Computed values

HSE06 run on monoclinic Hg₂AlGa₃Se₄Te₄ (space group C2) finished: excess enthalpy over a mechanical mixture of C2 HgGa₂Se₂Te₂ and C2 HgAl₂Se₂Te₂ = 0.778 meV per atom
PET-OMAD-S (machine-learned potential) run on NiAs-type titanium(II) selenide, sulfur-on-selenium substitution, 1-in-18 replacement finished: substitution energy = -0.73 eV
MACE-MPA-0 (machine-learned potential) run on ZrSn2Se6 (space group R-3) (remark: doubtful: it includes the strain energy of another functional's geometry) finished: formation energy per atom = -0.62 eV/atom
BEEF-vdW run on triclinic GeCr₂VSeS₅ (space group P1) finished: density of electronic states g(E) within roughly 0.4 eV on either side of the Fermi level = 0.391 states/eV per atom, degree of spin polarisation around E_F = 57.31 %, max. atomic spin moment m_s = 2.807 μB
HSE06 run on VWGe4 (space group P4/mmm), (110) surface, 9.3 Å film finished: density of electronic states g(E) within roughly 0.2 eV on either side of the Fermi level = 0.298 states/eV per atom, degree of spin polarisation around E_F = -3.17 %, max. atomic spin moment m_s = 2.567 μB
optPBE-vdW run on tetragonal ordered Hf₀.₈Ti₀.₂C (space group I4/m), scandium-on-titanium substitution, 1-in-4 replacement finished: density of electronic states g(E) within roughly 0.4 eV on either side of the Fermi level = 0.166 states/eV per atom
r²SCAN run on tetragonal In₂GaTe₃ (space group I4/mmm), (100) facet, 6.4 Å thin film finished: avg. NN distance r_NN = 2.845 Å, slab thickness between the outermost nuclei = 4.577 Å, min. internuclear distance = 2.608 Å
r²SCAN run on monoclinic Au₅Zn₂Al₂ (space group C2/m), (001) facet, 20.7 Å thin film finished: work function = 4.48 eV
PET-MAD-S 1.6 (machine-learned potential) run on rhombohedral BaSrPtSi (space group R3m) (remark: without LO-TO splitting) finished: ω_max(Γ) = 273 cm-1
PBEsol run on Rb2AsP2 (space group Fmmm), neutral P vacancy, 30-atom cell finished: cell spin magnetic moment = 1 μB, max. atomic spin moment m_s = 0.138 μB
HSE06 run on triclinic Bi₄V₂O₁₁ (space group P1̄), antimony-on-bismuth substitution (site 1 of 2), 1-in-8 replacement finished: calculated largest energy gap near the Fermi level = 3.175 eV, calculated gap between the highest occupied and lowest unoccupied levels = 3.175 eV
r²SCAN run on hexagonal LaNi₃Zn₂ (space group P6/mmm), neutral vacant lanthanum site, supercell of 36 atoms finished: density of electronic states g(E) within roughly 0.4 eV on either side of the Fermi level = 0.496 states/eV per atom
HSEsol run on orthorhombic CoCuC₈N₁₂ (space group Cmmm) (remark: not the ground state; doubtful) finished: magnetic moment = 0.00 μ_B/atom
LDA run on tetragonal Hf₄Fe (space group I4/m), (100) facet, 7.7 Å thin film finished: magnetic moment = 0.00 μ_B/atom
r²SCAN run on cubic Rb₂OsF₆ (space group Fm3̄m), neutral interstitial fluorine, supercell of 36 atoms finished: maximum host-atom displacement Δr_max = 0.756 Å
WC run on monoclinic V₄Pd₄AgAu₃ (space group C2) (remark: doubtful: it includes the strain energy of another functional's geometry) finished: formation energy per atom = -0.12 eV/atom